With r2SCAN+rVV10, we obtain for polar orthorhombic (Pca21) HfO<sub>2</sub> with Ti on 6.25% of the cation sites ((111) film at 0% biaxial strain, one quasi-random Hf30Ti2O64 cell) (remark: not checked against measurements) a lattice parameter a of 5.224 Å, a b-axis lattice parameter of 4.996 Å and a lattice parameter c of 5.027 Å.
Calculations on wurtzite Al0.67Sc0.33N with Ga on 8.33% of the cation sites ((0001) film at +3% biaxial strain, one quasi-random Al28Sc16Ga4N48 cell, uniform polarization reversal through the layered hexagonal structure) with LDA yield a spontaneous polarization P<sub>s</sub> (half the switched charge along c) of 81.5 μC cm⁻².
With r2SCAN+rVV10, we obtain for a W atom (in Cl5W; bonded to 5 Cl, and to 3 Ir of the surface) of reacted WCl6 (split into Cl5W (on Ir) and Cl (on Ir)) on bare (111)-oriented iridium surface (coverage 0.98 per nm²) (remark: other products may be lower) a min. W-Cl bond distance of 2.33 Å, a longest W–Cl bond length of 2.54 Å, a smallest r(W–Ir) to a substrate atom of 2.47 Å, a longest W–Ir(surf) bond length of 2.74 Å and a vertical position with respect to the top non-H surface atom prior to adsorption of 2.2 Å.
With PBE0-D3(BJ)//ωB97X-D3(BJ), we obtain for gaseous HfPh(OMe)3 (name: trimethoxo(phenyl)hafnium) (remark: not checked against measurements) a vertical IP of 8.43 eV and an adiabatic ionization energy (AIE) including structural rearrangement of the cation of 7.80 eV.
With r²SCAN, we obtain for a Zr<sub>La</sub> center in hexagonal lanthanum oxide [P-3m1, trigonal] (net spin 1 μB at charge 0 and 0 μB at charge -1) (remark: from an extrapolated curve; such values missed their lab check) a Franck–Condon energy E<sub>FC</sub> in final charge state -1, from the ground-state geometry of initial charge state 0 of 0.56 eV and a dimensionless Huang–Rhys coupling constant S for the defect relaxing in charge state -1 from its charge 0 geometry of 16.
Calculations on RuCp2 adsorbed on bare CoSi2(111), ending in a Si-Co-Si trilayer (coverage 0.91 per nm², intact) with r2SCAN+rVV10 yield a d<sub>min</sub>(Ru_ads···Si_surf), nonbonded of 4.08 Å and a largest Ru-C bond length change upon adsorption of 0.022 Å.
With HSE06, we obtain for an O vacancy near the interface of amorphous Al2O3 on amorphous InGa3Zn2O8 (3.2 Å into the amorphous Al2O3 from interface 1, at a site bonded to 4 Al) (remark: one site in one model; one charge is only metastable; this method missed its lab check; includes rebonding) a vertical charge transition level above the VBM of amorphous InGa<sub>3</sub>Zn<sub>2</sub>O<sub>8</sub> (charge 0 → +1) of 2.14 eV, a Franck-Condon shift in the final state of the 0 → +1 charge transition of 1.76 eV and a mass-weighted structural difference between the equilibrium geometries in charge states +1 and 0 of 5.3 amu^½ Å.
Calculations on the gas-phase dissociative ionization e⁻ + ZnHMe → ZnH⁺ + CH3 + 2 e⁻ with r2SCAN-D4//ωB97X-D3(BJ) (remark: not checked against measurements) yield a thermochemical threshold at 0 K of 11.02 eV.
Calculations on SiClN(CH<sub>3</sub>)<sub>2</sub>* → SiN(CH<sub>3</sub>)<sub>2</sub>* + Cl* on the Si-terminated C54-TiSi<sub>2</sub>(111) surface with harmonic transition-state theory on r2SCAN+rVV10//rev-vdW-DF2 (remark: the same calculation in rev-vdW-DF2 missed its lab check on barriers) yield a log₁₀ of the forward rate constant k<sub>f</sub> (s⁻¹) at 200 °C of 6.9, a log₁₀ of the forward rate constant k<sub>f</sub> (s⁻¹) at 300 °C of 8.2, a log₁₀ of the forward rate constant k<sub>f</sub> (s⁻¹) at 400 °C of 9.0 and a log10 k<sub>b</sub> (s⁻¹ per site, unit coverages) at 300 °C of 10.5.
Calculations on the gas-phase ion-pair formation e⁻ + Ru(chd)(CO) → Ru(CO)⁻ + chd⁺ + e⁻ (chd: 1,3-cyclohexadiene) with ωB97M-V//ωB97X-D3(BJ) (remark: not checked against measurements) yield a thermochemical threshold at 0 K of 9.48 eV.
Calculations on the gas-phase dissociative ionization e⁻ + RuCpMe(CO)2 → RuCpMe(CO)⁺ + CO + 2 e⁻ with PBE0-D3(BJ)//ωB97X-D3(BJ) (remark: not checked against measurements) yield a thermochemical threshold at 0 K of 9.44 eV.
With RPBE, we obtain for RuAl(110) / cubic 3C-SiC(111) (Si-terminated) coincidence interface containing interstitial O (one solute atom per 1.64 nm², matched at 13:20 surface cells, rotated by 16.1°, SiC strained by 0.8% and -1.3%) (remark: the same calculation in r2SCAN missed its lab check; an idealized interface, with no sites tried inside the SiC; includes a transfer of charge that parted faces wouldn't have) a solute-induced change in the work of separation per solute atom in the Rice-Wang model, solute on the SiC side after fracture (negative = embrittling) of -0.84 eV.